DFT results

formula	symmetry	system	functional	remark	result
rock-salt yttrium monophosphide	#225	-	RPBE + Boltzmann transport with electron-phonon scattering	the same calculation in r2SCAN missed its lab check on Hall coefficients for a constant mean free path	ordinary Hall coefficient R_0 in the weak-field limit at 295 K (negative for electron-like carriers) -9.50 ×10⁻¹⁰ m³/C; 295 K carrier Hall mobility (phonon scattering only) 31 cm² V⁻¹ s⁻¹
LaNi2Sn2	P4/nmm	r2SCAN structure	LAK + Boltzmann transport with a constant mean free path	the same calculation in r2SCAN missed its lab check	initial slope dρ_H/dB of the ordinary Hall resistivity for B ∥ a at 295 K (negative if electron-like) 1.43 ×10⁻¹⁰ m³/C; ordinary Hall resistivity per unit field ρ_H/B at 295 K for weak B along c (negative for electron-like conduction) -0.151 ×10⁻¹⁰ m³/C; ordinary Hall effect (OHE) coefficient averaged over orientations at 295 K (weak field, negative for electrons) 0.904 ×10⁻¹⁰ m³/C
3R-tantalum carbosulfide	-	r2SCAN structure	PBEsol + Boltzmann transport with a constant mean free path	the same calculation in r2SCAN missed its lab check; without dispersion, so weakly bound layers or chains may lie too far apart; so anisotropic that a polycrystal's value can lie far from the mean	initial slope dρ_H/dB of the ordinary Hall resistivity for B ∥ a at 295 K (negative if electron-like) 3.36 ×10⁻¹⁰ m³/C; ordinary Hall resistivity per unit field ρ_H/B at 295 K for weak B along c (negative for electron-like conduction) -6.96 ×10⁻¹⁰ m³/C; ordinary Hall effect (OHE) coefficient averaged over orientations at 295 K (weak field, negative for electrons) -0.077 ×10⁻¹⁰ m³/C
Li2CuSn	F-43m	-	r²SCAN + Boltzmann transport with electron-phonon scattering	this method missed its lab check on Hall coefficients for a constant mean free path	ordinary Hall coefficient R_0 in the weak-field limit at 295 K (negative for electron-like carriers) 2.01 ×10⁻¹⁰ m³/C; 295 K carrier Hall mobility (phonon scattering only) 27 cm² V⁻¹ s⁻¹
tetragonal calcium copper phosphide Ca2Cu6P5	#139	r2SCAN structure	HSE06 + Boltzmann transport with a constant relaxation time	the same calculation in r2SCAN missed its lab check on Hall coefficients for a constant mean free path	initial slope dρ_H/dB of the ordinary Hall resistivity for B ∥ a at 295 K (negative if electron-like) 7.01 ×10⁻¹⁰ m³/C; ordinary Hall resistivity per unit field ρ_H/B at 295 K for weak B along c (negative for electron-like conduction) 4.29 ×10⁻¹⁰ m³/C; ordinary Hall effect (OHE) coefficient averaged over orientations at 295 K (weak field, negative for electrons) 6.10 ×10⁻¹⁰ m³/C
CsCl-type LaTl	Pm-3m	r2SCAN structure	LAK + Boltzmann transport with a constant mean free path	the same calculation in r2SCAN missed its lab check; the mean Hall coefficient's sign depends on the scattering that is assumed	ordinary Hall coefficient R_0 in the weak-field limit at 295 K (negative for electron-like carriers) 3.45 ×10⁻¹⁰ m³/C
half-Heusler BiNiZr	-	-	PBEsol + Boltzmann transport with electron-phonon scattering	the same calculation in r2SCAN missed its lab check on Hall coefficients for a constant mean free path	ordinary Hall coefficient R_0 in the weak-field limit at 295 K (negative for electron-like carriers) -2.37 ×10⁻¹⁰ m³/C; 295 K carrier Hall mobility (phonon scattering only) 4.8 cm² V⁻¹ s⁻¹
hexagonal Sr-Ga-Sn compound SrGaSn	#194	r2SCAN structure	r²SCAN+SOC + Boltzmann transport with a constant relaxation time	the same calculation in r2SCAN missed its lab check on Hall coefficients for a constant mean free path; so anisotropic that a polycrystal's value can lie far from the mean	initial slope dρ_H/dB of the ordinary Hall resistivity for B ∥ a at 295 K (negative if electron-like) -8.00 ×10⁻¹⁰ m³/C; ordinary Hall resistivity per unit field ρ_H/B at 295 K for weak B along c (negative for electron-like conduction) 1.92 ×10⁻¹⁰ m³/C; ordinary Hall effect (OHE) coefficient averaged over orientations at 295 K (weak field, negative for electrons) -4.69 ×10⁻¹⁰ m³/C
hexagonal Sc-Be compound ScBe5	#191	r2SCAN structure	LAK + Boltzmann transport with a constant mean free path	the same calculation in r2SCAN missed its lab check	initial slope dρ_H/dB of the ordinary Hall resistivity for B ∥ a at 295 K (negative if electron-like) 2.36 ×10⁻¹⁰ m³/C; ordinary Hall resistivity per unit field ρ_H/B at 295 K for weak B along c (negative for electron-like conduction) 0.095 ×10⁻¹⁰ m³/C; ordinary Hall effect (OHE) coefficient averaged over orientations at 295 K (weak field, negative for electrons) 1.61 ×10⁻¹⁰ m³/C
orthorhombic La-Zn compound LaZn2	#74	r2SCAN structure, axes a < c < b	HSE06 + Boltzmann transport with a constant mean free path	the same calculation in r2SCAN missed its lab check	initial slope dρ_H/dB of the ordinary Hall resistivity for B ∥ a at 295 K (negative if electron-like) -0.546 ×10⁻¹⁰ m³/C; ordinary R_H at 295 K (H ∥ b, low-field limit, negative if electron-like) -2.39 ×10⁻¹⁰ m³/C; ordinary Hall resistivity per unit field ρ_H/B at 295 K for weak B along c (negative for electron-like conduction) 4.78 ×10⁻¹⁰ m³/C; ordinary Hall effect (OHE) coefficient averaged over orientations at 295 K (weak field, negative for electrons) 0.614 ×10⁻¹⁰ m³/C
KAu4Sn6	Fddd	r2SCAN structure, axes a < b < c	HSE06 + Boltzmann transport with a constant relaxation time	the same calculation in r2SCAN missed its lab check on Hall coefficients for a constant mean free path; so anisotropic that a polycrystal's value can lie far from the mean	initial slope dρ_H/dB of the ordinary Hall resistivity for B ∥ a at 295 K (negative if electron-like) 8.43 ×10⁻¹⁰ m³/C; ordinary R_H at 295 K (H ∥ b, low-field limit, negative if electron-like) 11.2 ×10⁻¹⁰ m³/C; ordinary Hall resistivity per unit field ρ_H/B at 295 K for weak B along c (negative for electron-like conduction) 1.78 ×10⁻¹⁰ m³/C; ordinary Hall effect (OHE) coefficient averaged over orientations at 295 K (weak field, negative for electrons) 7.13 ×10⁻¹⁰ m³/C
LaRh3	P63/mmc	r2SCAN structure	HSE06 + Boltzmann transport with a constant relaxation time	the same calculation in r2SCAN missed its lab check on Hall coefficients for a constant mean free path	initial slope dρ_H/dB of the ordinary Hall resistivity for B ∥ a at 295 K (negative if electron-like) -1.96 ×10⁻¹⁰ m³/C; ordinary Hall resistivity per unit field ρ_H/B at 295 K for weak B along c (negative for electron-like conduction) 1.82 ×10⁻¹⁰ m³/C; ordinary Hall effect (OHE) coefficient averaged over orientations at 295 K (weak field, negative for electrons) -0.701 ×10⁻¹⁰ m³/C
tetragonal zirconium nickel silicide ZrNi2Si2	#139	r2SCAN structure	PBEsol + Boltzmann transport with a constant relaxation time	the same calculation in r2SCAN missed its lab check on Hall coefficients for a constant mean free path	initial slope dρ_H/dB of the ordinary Hall resistivity for B ∥ a at 295 K (negative if electron-like) 1.53 ×10⁻¹⁰ m³/C; ordinary Hall resistivity per unit field ρ_H/B at 295 K for weak B along c (negative for electron-like conduction) 0.230 ×10⁻¹⁰ m³/C; ordinary Hall effect (OHE) coefficient averaged over orientations at 295 K (weak field, negative for electrons) 1.10 ×10⁻¹⁰ m³/C
triclinic Rh-Ga compound Rh3Ga5	#2	r2SCAN structure, axes a < b < c	LAK + Boltzmann transport with a constant relaxation time	the same calculation in r2SCAN missed its lab check on Hall coefficients for a constant mean free path; a component's sign depends on the scattering that is assumed	ordinary Hall effect (OHE) coefficient averaged over orientations at 295 K (weak field, negative for electrons) 27.2 ×10⁻¹⁰ m³/C
tetragonal niobium tetratelluride	#124	r2SCAN structure	PBEsol + Boltzmann transport with a constant mean free path	the same calculation in r2SCAN missed its lab check; without dispersion, so weakly bound layers or chains may lie too far apart; so anisotropic that a polycrystal's value can lie far from the mean	initial slope dρ_H/dB of the ordinary Hall resistivity for B ∥ a at 295 K (negative if electron-like) -7.65 ×10⁻¹⁰ m³/C; ordinary Hall resistivity per unit field ρ_H/B at 295 K for weak B along c (negative for electron-like conduction) -34.6 ×10⁻¹⁰ m³/C; ordinary Hall effect (OHE) coefficient averaged over orientations at 295 K (weak field, negative for electrons) -16.6 ×10⁻¹⁰ m³/C
tetragonal Pt-Al compound Pt3Al	#140	r2SCAN structure	PBEsol + Boltzmann transport with a constant mean free path	the same calculation in r2SCAN missed its lab check; the lattice has imaginary phonons at 295 K in one or more functionals; the mean Hall coefficient's sign depends on the scattering that is assumed	initial slope dρ_H/dB of the ordinary Hall resistivity for B ∥ a at 295 K (negative if electron-like) -0.755 ×10⁻¹⁰ m³/C; ordinary Hall resistivity per unit field ρ_H/B at 295 K for weak B along c (negative for electron-like conduction) 0.664 ×10⁻¹⁰ m³/C; ordinary Hall effect (OHE) coefficient averaged over orientations at 295 K (weak field, negative for electrons) -0.282 ×10⁻¹⁰ m³/C
hexagonal Zr5Sb3S	#193	r2SCAN structure	PBEsol + Boltzmann transport with a constant relaxation time	the same calculation in r2SCAN missed its lab check on Hall coefficients for a constant mean free path; a component's sign depends on the scattering that is assumed; so anisotropic that a polycrystal's value can lie far from the mean	initial slope dρ_H/dB of the ordinary Hall resistivity for B ∥ a at 295 K (negative if electron-like) -0.676 ×10⁻¹⁰ m³/C; ordinary Hall resistivity per unit field ρ_H/B at 295 K for weak B along c (negative for electron-like conduction) 0.595 ×10⁻¹⁰ m³/C; ordinary Hall effect (OHE) coefficient averaged over orientations at 295 K (weak field, negative for electrons) -0.252 ×10⁻¹⁰ m³/C
orthorhombic lutetium platinum silicide LuPtSi	#62	r2SCAN structure, axes b < a < c	r²SCAN+SOC + Boltzmann transport with a constant relaxation time	the same calculation in r2SCAN missed its lab check on Hall coefficients for a constant mean free path; so anisotropic that a polycrystal's value can lie far from the mean	initial slope dρ_H/dB of the ordinary Hall resistivity for B ∥ a at 295 K (negative if electron-like) 5.87 ×10⁻¹⁰ m³/C; ordinary R_H at 295 K (H ∥ b, low-field limit, negative if electron-like) -0.594 ×10⁻¹⁰ m³/C; ordinary Hall resistivity per unit field ρ_H/B at 295 K for weak B along c (negative for electron-like conduction) 3.56 ×10⁻¹⁰ m³/C; ordinary Hall effect (OHE) coefficient averaged over orientations at 295 K (weak field, negative for electrons) 2.94 ×10⁻¹⁰ m³/C
ε-hafnium(II) hydride	-	r2SCAN structure	r²SCAN+SOC + Boltzmann transport with a constant relaxation time	the same calculation in r2SCAN missed its lab check on Hall coefficients for a constant mean free path	initial slope dρ_H/dB of the ordinary Hall resistivity for B ∥ a at 295 K (negative if electron-like) -7.53 ×10⁻¹⁰ m³/C; ordinary Hall resistivity per unit field ρ_H/B at 295 K for weak B along c (negative for electron-like conduction) -16.9 ×10⁻¹⁰ m³/C; ordinary Hall effect (OHE) coefficient averaged over orientations at 295 K (weak field, negative for electrons) -10.6 ×10⁻¹⁰ m³/C
C15 Pt2Na	#227	r2SCAN structure	r²SCAN+SOC + Boltzmann transport with a constant relaxation time	the same calculation in r2SCAN missed its lab check on Hall coefficients for a constant mean free path	ordinary Hall coefficient R_0 in the weak-field limit at 295 K (negative for electron-like carriers) 2.86 ×10⁻¹⁰ m³/C
HfIr3	Pm-3m	r2SCAN structure	LAK + Boltzmann transport with a constant mean free path	the same calculation in r2SCAN missed its lab check	ordinary Hall coefficient R_0 in the weak-field limit at 295 K (negative for electron-like carriers) 1.89 ×10⁻¹⁰ m³/C
orthorhombic calcium nickel germanide CaNiGe2	#63	r2SCAN structure, axes c < a < b	r²SCAN+SOC + Boltzmann transport with a constant mean free path	the same calculation in r2SCAN missed its lab check; a component's sign depends on the scattering that is assumed	initial slope dρ_H/dB of the ordinary Hall resistivity for B ∥ a at 295 K (negative if electron-like) 2.54 ×10⁻¹⁰ m³/C; ordinary R_H at 295 K (H ∥ b, low-field limit, negative if electron-like) -0.835 ×10⁻¹⁰ m³/C; ordinary Hall resistivity per unit field ρ_H/B at 295 K for weak B along c (negative for electron-like conduction) 2.13 ×10⁻¹⁰ m³/C; ordinary Hall effect (OHE) coefficient averaged over orientations at 295 K (weak field, negative for electrons) 1.28 ×10⁻¹⁰ m³/C
orthorhombic lithium platinum hydride Li2PtH2	#71	r2SCAN structure, axes a < b < c	HSE06 + Boltzmann transport with a constant relaxation time	the same calculation in r2SCAN missed its lab check on Hall coefficients for a constant mean free path; the mean Hall coefficient's sign depends on the scattering that is assumed; so anisotropic that a polycrystal's value can lie far from the mean; numerically unsure, as it hardly conducts in one direction	initial slope dρ_H/dB of the ordinary Hall resistivity for B ∥ a at 295 K (negative if electron-like) 0.020 ×10⁻¹⁰ m³/C; ordinary R_H at 295 K (H ∥ b, low-field limit, negative if electron-like) 6.13 ×10⁻¹⁰ m³/C; ordinary Hall resistivity per unit field ρ_H/B at 295 K for weak B along c (negative for electron-like conduction) -0.825 ×10⁻¹⁰ m³/C; ordinary Hall effect (OHE) coefficient averaged over orientations at 295 K (weak field, negative for electrons) 1.77 ×10⁻¹⁰ m³/C
orthorhombic Ba-Ag compound BaAg	#62	r2SCAN structure, axes b < c < a	HSE06 + Boltzmann transport with a constant relaxation time	the same calculation in r2SCAN missed its lab check on Hall coefficients for a constant mean free path; the mean Hall coefficient's sign depends on the scattering that is assumed	initial slope dρ_H/dB of the ordinary Hall resistivity for B ∥ a at 295 K (negative if electron-like) 5.06 ×10⁻¹⁰ m³/C; ordinary R_H at 295 K (H ∥ b, low-field limit, negative if electron-like) -10.2 ×10⁻¹⁰ m³/C; ordinary Hall resistivity per unit field ρ_H/B at 295 K for weak B along c (negative for electron-like conduction) 6.29 ×10⁻¹⁰ m³/C; ordinary Hall effect (OHE) coefficient averaged over orientations at 295 K (weak field, negative for electrons) 0.398 ×10⁻¹⁰ m³/C